## Rb3SeO4F (I4/mcm)
HSE06 results
volume: 19.9 Å³ per atom